First-principles data

formula & symmetry & system & functional & result \\
\hline
2H-NbS$_2$ & - & +2% uniaxial strain along [11-20], other dimensions held & optB88-vdW & DOS near E$_F$ (about ±0.2 eV) 0.979 states/eV per atom; strain energy per atom 4.121 meV per atom; uniaxial tensile stress (negative in compression) 3.268 GPa \\
SnBiSe$_3$ & #148 & +1.6% biaxial strain in the (0001) plane, other dimensions held & r2SCAN+D3(BJ) & theoretical minimum vertical band gap 0.228 eV \\
Mg$_3$Al$_2$S$_6$ & #146 & - & PET-OMAD-S (machine-learned potential) & elastic stiffness c44 17.40 GPa; polycrystalline Poisson's ratio ν (Hill average) 0.298; longitudinal sound velocity v$_l$ (polycrystalline) 5.413 km s⁻¹; transverse acoustic velocity v$_T$ in polycrystalline form 2.902 km s⁻¹; θ$_D$ from elastic constants 340.7 K \\
Zn$_3$V$_2$O$_8$ & #12 & - & PBEsol+U & electron band mass 2.23 m_e \\